Computed values

Compound; Space group; System; Method; Result
wurtz-stannite Cu2MgSe4Si; -; -; AMSET without the carriers' screening of phonons (r2SCAN's bands fitted to HSE06's, with spin-orbit coupling); "μe (AMSET, 600 K) 177 cm² V⁻¹ s⁻¹; n-type PF_max at 600 K calculated with AMSET 5.8 μW/(cm K²); AMSET thermopower at n = 10¹⁹ cm⁻³ and T = 600 K -181 μV K⁻¹; zT_max (n-type, 600 K, assumed κ_lat) 0.29; μe (AMSET, 600 K, second-best axis) 183 cm² V⁻¹ s⁻¹; Fröhlich scattering rate for electrons in the pristine material at 600 K 44.5 per ps"
Cu3VSe4; P-43m; temperature: 600, carriers: electrons, doping: 19; AMSET, without screening, in r2SCAN with spin-orbit coupling; "μe (AMSET, 600 K) 10 cm² V⁻¹ s⁻¹; AMSET thermopower at n = 10¹⁹ cm⁻³ and T = 600 K -553 μV K⁻¹; n-type PF_max at 600 K calculated with AMSET 13.3 μW/(cm K²)"